* Y2Ta3Ge4 (yttrium tantalum germanide) (space group P2_1/c): r²SCAN nearest neighbours (Ta–Ge) 2.59 Å, nearest neighbours (Y–Ge) 2.85 Å